Simulation summary

* BaSr2ZrAl2O9 (P-3m1): GGA-PBEsol C33 263.3 GPa, C44 82.08 GPa, maximum phonon frequency at Γ (simulation cell) 767.4 cm^-1, mixing enthalpy with respect to P-3m1 Sr3ZrAl2O9 and P-3m1 Ba3ZrAl2O9 7.390 meV/atom, isotropic Poisson ratio (VRH) 0.279, longitudinal sound speed in the polycrystalline material 6.931 km s⁻¹